* Hg$_{2}$AlBr$_{4}$ (space group #2): r²SCAN+rVV10 total magnetic moment per atom 0.00 μ_B/atom
* NbOBrF2 (space group Pc): r²SCAN+rVV10 volumetric mass density 3.98 g/cc, decomposition energy ΔE$_{d}$ (compound minus competing phases) 23 meV per atom, cohesive energy per atom 5.26 eV/atom
* Co$_{2}$InTeSe$_{2}$ (space group #119): r²SCAN volume per atom 25.4 Å³/atom
* RbTlPbS$_{2}$ (space group #11): r²SCAN+rVV10 heat of formation -0.82 eV/atom
* potassium tetrafluoroferrate(III) (space group #36): PBE volumetric mass density 2.99 g/cc, decomposition energy ΔE$_{d}$ (compound minus competing phases) 13 meV per atom, cohesive energy per atom 4.19 eV/atom
* LiTiIn$_{2}$ (space group #123): r²SCAN volume per atom 18.6 Å³/atom
* TlSnF$_{3}$ (space group #8): r²SCAN+rVV10 bulk modulus 22 GPa
* BiAu$_{2}$Br$_{5}$ (space group #87): HSE06 calculated lowest direct bandgap 2.07 eV
* CsGaB$_{2}$O$_{5}$ (space group #5): r²SCAN+rVV10 heat of formation -2.43 eV/atom
* KScBr$_{4}$ (space group #15): r²SCAN volume per atom 34.7 Å³/atom
* CsMnVF$_{6}$ (space group #74): r²SCAN heat of formation -3.17 eV/atom
* Ni9H (space group P-3m1), u: 3.0, double counting: fixed, kelvin: 600: PBEsol+DMFT at 600 K with U = 3 eV and a fixed double counting, paramagnetic DMFT gap in the paramagnetic phase 0.0 eV, DMFT mass enhancement 1.3, Sommerfeld constant per formula unit calculated within DMFT 97.1 mJ/(mol K²), largest screened local moment along one axis from paramagnetic DMFT 0.3 μB, largest equal-time local moment along one axis in DMFT 1.07 μB
* ReTe$_{2}$Cl$_{12}$ (space group #2): r²SCAN+rVV10 volumetric mass density 3.56 g/cc, decomposition energy ΔE$_{d}$ (compound minus competing phases) -16 meV per atom, cohesive energy per atom 2.77 eV/atom
* sodium lanthanum sulfide (space group #141): diffusion Monte Carlo on cohesion (with LDA's fixed nodes) atomisation energy per atom calculated with diffusion QMC 4.98 eV/atom
* thallium tantalum selenide (space group #217): PBE total magnetic moment per atom 0.00 μ_B/atom
* KCoF4 (space group Pnma): r²SCAN+U max. atomic moment 3.09 μB, μ$_{0M}$ 0.00 T, lowest energy among non-FM spin configurations, referenced to FM -90 meV per magnetic atom
* NbVO$_{3}$(OH) (space group #9): r²SCAN+U heat of formation -2.39 eV/atom
* AgAuSe (space group #74): HSE06 calculated lowest direct bandgap 3.43 eV, volumetric mass density 3.61 g/cc
* K2NiOsO6 (space group Fm-3m): r²SCAN+U total magnetic moment per atom 0.00 μ_B/atom
* AgGa$_{2}$Cl$_{8}$ (space group #12): r²SCAN+rVV10 volume per atom 26.5 Å³/atom
* YCuS$_{2}$ (space group #14): r²SCAN heat of formation -1.60 eV/atom
* NaMnH$_{3}$ (space group #221): r²SCAN transport spin polarization for the optimal current direction 0.0 %, largest altermagnetic band splitting 0.00 eV, avg. altermagnetic splitting ΔE$_{avg}$ 0.000 eV
* Zr4PtSi4 (space group C2/m): a learned potential, on a structure that the potential relaxed and DFT didn't V$_{MLIP}$ (MLIP-relaxed geometry, not DFT-relaxed) 16.97 Å³/atom, ΔE$_{f}$ with both energy and relaxation from an ML potential instead of DFT -1.031 eV/atom, energy relative to competing phases from a machine-learning potential, on a geometry optimized with the potential but not with DFT 10 meV per atom
* Lu$_{8}$B$_{18}$O$_{27}$Cl$_{24}$ (space group #146): r²SCAN+rVV10 total magnetic moment per atom 0.00 μ_B/atom
* BaPtO3 (space group P63/mmc): vdW-DF3-opt2 total magnetic moment per atom 0.00 μ_B/atom
* ThIr$_{2}$B$_{2}$ (space group #70): r²SCAN heat of formation -0.81 eV/atom
* lithium thioantimonite (space group #161): HSE06 calculated lowest direct bandgap 3.38 eV
* Cs$_{4}$AuI$_{3}$ (space group #221): PBE calculated energy gap 3.34 eV
* Y$_{2}$Fe$_{3}$Os (space group #166): PBE total magnetic moment per atom 0.90 μ_B/atom
* FeRuO$_{4}$ (space group #13): r²SCAN volume per atom 10.2 Å³/atom
* BeB$_{2}$C$_{2}$ (space group #9): HSE06 calculated lowest direct bandgap 2.27 eV, volumetric mass density 2.32 g/cc
* Rb$_{3}$Cu$_{4}$O$_{8}$ (space group #2): r²SCAN total magnetic moment per atom 0.07 μ_B/atom